Calculated properties

monoclinic TiSnSe₂Te₂ (space group P2/m); rVV10; compression modulus 35 GPa
BeMg2Se2Te (space group P3m1); DFT-PBEsol; compression modulus 51 GPa
monoclinic SnGe₄S₂Te₃ (space group Cm); SevenNet-l3i5 (machine-learned potential); compression modulus 29 GPa
LiBa2CuO4 (space group P4/mmm); DFT-PBEsol; compression modulus 91 GPa
SrC₂-II; DFT-r2SCAN; compression modulus 48 GPa
LaYCu2O4 (space group P-3m1); WC; compression modulus 116 GPa
orthorhombic Ge₂C (space group C222₁); DFT-r2SCAN; compression modulus 113 GPa
orthorhombic ZrTaMo₆ (space group Amm2); MACE-MPA-0 (machine-learned potential); compression modulus 269 GPa
AuScO2 (space group R-3m); DFT-HSE06; compression modulus 148 GPa
monoclinic Na₂ScSbTe₄ (space group P2/m); DFT-PBEsol; compression modulus 33 GPa
FeI3 (space group C2/m); r²SCAN+rVV10 (remark: doubtful: the cell is unstable against strain in DFT); compression modulus 16 GPa
tetragonal Mg₃Hg₂Te₅ (space group I4̄m2); DFT-r2SCAN; compression modulus 39 GPa
trigonal MgMn₃SSe₃ (space group P3m1); PET-OMat-S (machine-learned potential); compression modulus 51 GPa
trigonal GaAl₃P₃As (space group P3m1); PBEsol+D3(BJ); compression modulus 88 GPa
In2AlP2As (space group I4/mmm); DFT-r2SCAN; compression modulus 86 GPa
rhombohedral La₄Zn₃ (space group R3̄); PET-MAD-S 1.6 (machine-learned potential); compression modulus 39 GPa